First-principles data

With r2SCAN, we obtain for CeCoSnH2 (space group P63/mmc) a resistivity–mean free path product along the worst axis of 23.9 ×10⁻¹⁶ Ω m². With r2SCAN+rVV10, we obtain for C4H5FO2 (space group #14) a ΔHf of -0.62 eV atom⁻¹. Calculations on Sc6CoGa2 intermetallic (space group #189) with r2SCAN yield an ε′(633 nm) of 0.62 and an imaginary part of the dielectric function at 633 nm of 17. With r2SCAN, we obtain for ZrWIr6 intermetallic (space group #187) a R(450 nm) of 60 %, a R(550 nm) of 58 %, a R(633 nm) of 58 % and a R(650 nm) of 58 %.